First-principles data

Ca2Pd6P (space group C2/m) was studied in DFT (r2SCAN), where its Drude plasma energy ħΩ_p equals 4.03 eV, its RMS Fermi velocity equals 5.52 ×10⁵ m/s, its interconnect figure of merit ρλ equals 18.3 ×10⁻¹⁶ Ω m², its plasma frequency along the direction where it is lowest equals 3.25 eV, its maximum plasma energy ħω_p equals 5.03 eV and its resistivity–mean free path product along the best axis equals 12.2 ×10⁻¹⁶ Ω m². Na2AcTcN4 (space group Pmn21) was studied in DFT (r2SCAN), where its formation energy equals -0.65 eV/atom.